formula	symmetry	system	method	remark	result
KLi$_{2}$SeCl	I4mm	-	DFT (PBEsol)	-	min. optical phonon freq. at Γ (imag. as negative) 76.57 1/cm; average high-frequency dielectric constant 3.328; long-wavelength refractive index n$_{∞}$ averaged over polarisation directions 1.824; optical birefringence (extraordinary minus ordinary) -0.067
Cs2KZrOH5	I4mm	-	hybrid DFT (HSE06)	-	V/N 21 Å³ per atom
Mg$_{2}$PtRhCu$_{4}$	I4/mmm	-	PET-OMat-S (machine-learned potential)	-	Hill-averaged shear modulus G$_{H}$ 55.02 GPa; Hill-averaged Young's modulus 144.0 GPa; ω$_{max}$(Γ) of the simulation cell 320.4 1/cm; excess enthalpy over a mechanical mixture of P4/mmm MgRhCu$_{2}$ and P4/mmm MgPtCu$_{2}$ 2.053 meV atom⁻¹; Poisson's ratio (Hill) 0.308; speed of sound (longitudinal, polycrystalline) 4.685 km s⁻¹
TiAg$_2$BeSe$_4$	I$\bar{4}$2m, #121	-	PBEsol+U	-	direction-averaged hole mass m$_{h}$ (harmonic mean) 2.151 mₑ
LaScAu$_{2}$O$_{6}$	P2/m	-	SevenNet-0 (machine-learned potential)	-	min. optical phonon freq. at Γ (imag. as negative) 49.08 1/cm
Li$_{2}$InBr$_{3}$	P$\bar{4}$m2	external pressure of 4 GPa	DFT (r2SCAN)	-	lattice parameter along the a axis 3.845 Å; c lattice constant 9.658 Å; density 4.285 g cm⁻³; ⟨d$_{NN}$⟩ 2.566 Å; average distance from the Br site to its first coordination shell 2.420 Å
FePdP	P4/nmm	-	SevenNet-l3i5 (machine-learned potential)	-	min. optical phonon freq. at Γ (imag. as negative) 97.55 1/cm
Pd$_{2}$PtSn	P4/mmm	(001) biaxial strain, ε = -4.5%	HISS	without LO-TO splitting	highest-frequency Γ mode without LO–TO splitting 245 1/cm
Ag1 Ge1 In1 S4	No. 82	-	DFT (PBEsol)	-	average high-frequency dielectric constant 6.727; long-wavelength refractive index n$_{∞}$ averaged over polarisation directions 2.594
Li2RaGeSe4	I-42m	+1.6% biaxial strain in the (001) plane	PET-MAD-S 1.6 (machine-learned potential)	-	min. optical phonon freq. at Γ (imag. as negative) 52.82 1/cm
ZrMoSi	Fmmm	-	DFT (PBEsol)	-	DOS within ~0.2 eV of E$_{F}$ 0.730 states/eV per atom; Hill-averaged shear modulus G$_{H}$ 107.5 GPa; Hill-averaged Young's modulus 268.9 GPa; isotropically averaged Drude plasma energy 3.603 eV; bulk resistivity × MFP, directional mean 14.07 10⁻¹⁶ Ω m²; Poisson's ratio (Hill) 0.251
RbIF	I4/mmm	-	DFT (r2SCAN)	-	enthalpy of formation -2.0 eV atom⁻¹